We ran DFT (PBEsol) on ordered Zr0.5Ti3.5CN (Imm2) and found that its energy of formation is -1.1 eV per atom. We ran r2SCAN meta-GGA on Nb5In (P4/mmm) (+3.6% biaxial strain in the (001) plane) and found that its lattice constant a is 3.539 Å, its lattice constant c is 9.249 Å, its density is 8.303 g/cm³, its mean distance to the nearest neighbour is 2.913 Å, its shortest distance from In to its first shell of neighbours is 2.978 Å and its longest distance from In to its first shell of neighbours is 3.539 Å. When ordered Ag2ZnIn0.5Ga0.5 (Cmmm) is calculated with r2SCAN meta-GGA, the lattice constant a is 5.827 Å, the lattice constant b is 7.905 Å, the lattice constant c is 5.917 Å, the density is 9.099 g/cm³, the mean distance to the nearest neighbour is 2.857 Å and the shortest distance from Zn to its first shell of neighbours is 2.847 Å. When NiFrH (Cmcm) is calculated with HSE06 hybrid DFT, the shear modulus (Hill average) is 6.07 GPa, the Young's modulus (Hill average) is 16.38 GPa, the Poisson's ratio (Hill average) is 0.348, the longitudinal speed of sound in a polycrystal is 2.021 km/s, the transverse speed of sound in a polycrystal is 0.976 km/s and the elastic Debye temperature is 112.4 K. When LiBGeO4 (I-4) is calculated with DFT (PBEsol), the energy of formation is -2.2 eV per atom. We ran vdW-DF3-opt1 on PdPtCo2Si2 (P4mm) (under uniaxial strain of +2.25% in the [110] direction) and found that its density of states within about 0.2 eV of the Fermi level is 0.755 states/eV per atom, its energy relative to the unstrained cell is 4.055 meV/atom and its uniaxial stress, positive in tension is 4.737 GPa. When AlCoRuHf (F-43m) is calculated with HSE06 hybrid DFT, the bulk modulus is 206 GPa. We ran DFT-LDA on AlZn3 (C2/m) ((010) in-plane biaxial strain of +2%) and found that its volume is 14 Å³ per atom.